DFT results

* OH-terminated SiO2(101) (α-cristobalite, single silanols, 4.9 OH nm⁻²), etch step (*O)3ZrF + HF(g) → (*O)2ZrF2···*OH (HF adding across the Zr-O back bond; Zr in place of the reacting Si atom), A_cell = 1.63 nm²: HSE06-D3(BJ)//r2SCAN+rVV10 (remark: r2SCAN+rVV10 missed its lab check on barriers; a lower path may exist) transition-state energy (relative to the separated reactants) -0.37 eV, reverse barrier 0.41 eV
* a-Si3N4 with 4.3 NH2/nm² and 4.3 NH/nm², reaction N-[C3H7Cl2Si]* + Ru(EtCp)2 → N-Ru(EtCp)* + [C3H7Cl2Si]EtCp (Ru(EtCp)2 = bis(ethylcyclopentadienyl)ruthenium) at a full inhibitor layer of trichloro(propyl)silane (bound by Si(nPr)Cl3 + H* → SiC3H7Cl2* + HCl; 2.6 per nm²), less one molecule per cell,, in-plane cell area 1.16 nm²: r2SCAN+rVV10 (remark: not checked against measurements; a spectator ligand has slipped on or left its metal; from a constrained structure, not a true saddle; its edge-sharing tetrahedra may be unusually reactive; one patch of a glass that a learned potential made; the slab has a lower form) transition-state energy (relative to the separated reactants) 3.04 eV, activation barrier (from the adsorbed state) 3.79 eV